C2H4N2O2 (P21/c), at 3 GPa
functional: r²SCAN+D3(BJ)
remark: doubtful
hole effective mass (harmonic mean over directions): 2.409 m₀

CsRbWO4 (I-4), using the CsRbOsO4 cell parameters
functional: r²SCAN+rVV10
remark: doubtful
hole effective mass (harmonic mean over directions): 4.891 m₀